Computed values

the Al adatom on fcc Al(210), in a larger cell of 180 sites, ideal cut
functional: DFT (PBEsol)
remark: the same calculation in r2SCAN missed its lab check; this ideal face wouldn't be stable in equilibrium
barrier height for migration along the [001] direction: 0.60 eV
energy barrier to migration at right angles to [001]: 0.76 eV